ThIr2Al2 (P4/nmm)
functional: r2SCAN
magnetization M: 0.00 μB/atom

VAsO4 (I4_1md)
functional: r2SCAN+rVV10
E_form: -1.96 eV/atom

CdScCrO4 (P-4m2)
functional: r2SCAN
volume per atom: 12.2 A^3/atom

NbGa4 (P4/nmm)
functional: PBE
magnetization M: 0.00 μB/atom

SbBO3 (Pna2_1)
functional: LDA
crystallographic density D_x: 4.74 g/cm^3

K2AgMoF6 (Fm-3m)
functional: r2SCAN+U
calculated direct gap E_g^dir: 2.93 eV

Li5TlS4 (P-4m2)
functional: r2SCAN
E_form: -1.14 eV/atom

Li2ZnTiO4 (Pc)
functional: r2SCAN
volume per atom: 11.1 A^3/atom

NaBa4Sb3O12 (Im-3m)
functional: PBE
crystallographic density D_x: 6.33 g/cm^3
energy above the convex hull of competing phases: -12 meV/atom
atomization energy per atom: 4.81 eV/atom
observed: density = 6.65 g/cm³ (cubic)

orthorhombic KClO4
functional: diffusion Monte Carlo on cohesion (with LDA's fixed nodes)
diffusion Monte Carlo cohesive energy: 2.81 eV/atom

Li4Fe3F12 (P312)
functional: r2SCAN+U
calculated direct gap E_g^dir: 1.00 eV

hydrophilite (CaCl2), (210) surface
functional: r2SCAN
surface formation energy: 0.31 J/m²

A-site-ordered perovskite BaLaCo2O6
functional: r2SCAN
crystallographic density D_x: 7.02 g/cm^3
energy above the convex hull of competing phases: 74 meV/atom
atomization energy per atom: 5.47 eV/atom
D(E_F): 0.39 per eV per atom

KNbV2O8 (C2/m)
functional: r2SCAN+rVV10
E_form: -2.67 eV/atom

Ba2CrPaO6 (P4/mbm)
functional: r2SCAN
calculated direct gap E_g^dir: 2.27 eV

Rb2AgVSe4 (Fddd)
functional: r2SCAN+rVV10
magnetization M: 0.00 μB/atom